Computed values

Crystal, Space group, Theory, Density-of-states mass of conduction electrons [mₑ], Effective density of states at the conduction band edge at 300 K [cm^-3], ΔE to next CB (same spin) [eV], Hole mass [mₑ], Hole DOS mass mdh [mₑ], NV (300 K) [cm^-3]
KZnPdCl6, C2, r2SCAN+rVV10, 14, 1.2e+21, 0.05, 8.2, 6.4, 4.1e+20